* 2-fold supercell of the Σ5(310) boundary in Cu with C segregated to interstitial position 1 and to the open substitutional position: LDA (SIESTA, on a learned potential's structure, single-ζ) specific grain boundary resistance 0.64 fΩ m²
* a Σ9(221) grain boundary in Cu with S for its roomy atom and its tight atom taken out: LDA (SIESTA, on a learned potential's structure, single-ζ) specific grain boundary resistance 0.7663 fΩ m²
* Σ7 coincidence-site-lattice twist boundary on the (0001) plane of ruthenium: LDA (SIESTA, unrelaxed, minimal basis) specific grain boundary resistance 0.4471 fΩ m²
* Ru (10-13) GB with S at both interstitial site 1 and the small-volume substitutional site: r2SCAN (CP2K, on a learned potential's structure) specific grain boundary resistance 0.8348 fΩ m²
* a Σ5(210) grain boundary in Cu, second form, with O in hole 1: LDA (CP2K, unrelaxed, minimal basis) specific grain boundary resistance 0.6071 fΩ m²
* Ru(10-11) GB with F_i at site 3: LDA (CP2K, on a learned potential's structure) specific grain boundary resistance 0.8795 fΩ m²
* Mo Σ5(310) GB with C_i (site 1) + O_i (site 3) + C_Mo (tight site): r2SCAN (CP2K, on a learned potential's structure, mesh ang: 28, transmission mesh ang: 130) specific grain boundary resistance 1.581 fΩ m²
* Ru(20-21) GB with O_i at site 3: LDA (SIESTA, unrelaxed, minimal basis) specific grain boundary resistance 0.3509 fΩ m²
* Mo Σ9(114) grain boundary with S at interstitial site 1 (2× supercell): LDA (CP2K, unrelaxed, minimal basis) specific grain boundary resistance 0.562 fΩ m²
* S-doped W Σ13(510) grain boundary (configuration 2, interstitial site 1): r2SCAN (CP2K, on a learned potential's structure) specific grain boundary resistance 1.066 fΩ m²